Compound  Symmetry  Case  Method  Remark  Result
Sr6Sb3O2  -  (101) film, thickness ≈ 15 Å, indices referred to the ordered cell, N substituted for the outermost O  HSEsol  -  calculated E_gap 0.00 eV
Ga5AlN5As  P3  neutral Ga-site vacancy (VGa) (site 3 of 3), 36-atom supercell  rMS-RPBEl  doubtful: the cell isn't fully relaxed  calculated largest spacing between adjacent energy levels near the Fermi level 0.977 eV; calculated gap between the highest occupied and lowest unoccupied levels 0.000 eV
δ-Pd2Al3  P-3m1  Rh atom occupying an Al lattice site (RhAl) (6-fold site), on 1 of 27 sublattice sites  r2SCAN+SOC  -  DOS near E_F (about ±0.4 eV) 0.310 states/eV per atom
Zr2Co2Sn  Cmmm  (100) surface, 3.9 Å film  HSE06  doubtful: it includes the strain energy of another functional's geometry  γ_surf 1.87 J/m²
CaAl2Si2-type BaMg2As2  P-3m1  (11-20) face, 8.9 Å thin film  PET-OMat-S (machine-learned potential)  -  γ_surf 0.61 J/m²
NbRuCo  P63/mmc  -  PBEsol  -  cell volume per atom 13.4 Å^3/atom
Heusler HfPd2Sn  Fm-3m  -  BEEF-vdW  -  DOS near E_F (about ±0.4 eV) 0.416 states/eV per atom
KRbU2O6  Fm-3m  -  mTASK  -  magnetization M 0.20 Bohr magnetons per atom
Pd4Cu5  Immm  (001) surface, 10.6 Å film  r²SCAN  -  γ_surf 1.75 J/m²
BaSrCuGe  -  (11-20) film, about 9 Å thick (on the ordered crystal's own axes), with Li for the outermost Ba  HSE06  doubtful  vacuum work function 3.14 eV
Fe5Ir  Cmmm  (100) face, 4.0 Å thin film  LDA  -  calculated E_gap 0.00 eV
Ca3Y3As2PS3  Cm  -  HSE06  doubtful  electron effective mass m* 0.30 m₀
Hf6ZrN7  C2/m  neutral interstitial H atom (H_i), 42-atom supercell  PBEsol  doubtful: it relaxed to a cell whose proportions differ from the given one's by over 8%  DOS near E_F (about ±0.4 eV) 0.297 states/eV per atom
SrRhAs  P213  -  MACE-MPA-0 (machine-learned potential)  -  isotropic aggregate V_P 3.759 km s⁻¹; shear sound speed (polycrystalline) 1.279 km s⁻¹; Debye temperature derived from elastic moduli 150.9 K
VNICl3  -  sheet  LDA  -  electron affinity 5.42 eV
MnTa2F12  P-1  sheet, 1 layer  rVV10  -  energy of cleavage 0.26 J/m²